Simulation summary

r2SCAN with semicore states predicts that a Ga atom (bonded to 4 O at 1.80 to 1.94 Å) in amorphous In-Ga-Zn oxide (In:Ga:Zn = 1:2:1) (defect-free, quenched sample 8) (remark: such values missed their lab check; a learned potential made the glass) has a ⁷¹Ga quadrupole coupling C_Q (eQV_zz/h) of 18.5 MHz.